Al3 Au4 (I4/mmm) was studied in PET-OMat-S (machine-learned potential), where its average volume per atom equals 17 Å^3/atom.
Within vdW-DF3-opt2, Ge2 Nb1 Ti3 (I4mm) is found to have an average volume per atom of 16 Å^3/atom.
Within SevenNet-0 (machine-learned potential), AgGaO2 (I-42d) (-1.2% uniaxial strain along [110]) is found to have an E_strain of 0.450 meV per atom and a uniaxial stress (tension positive) of -0.853 GPa.
Within DD-RSH-CAM, Cu1 Lu1 O2 (P6_3/mmc) (-1.5% (10-10) biaxial strain) is found to have a calculated E_g of 5.0 eV.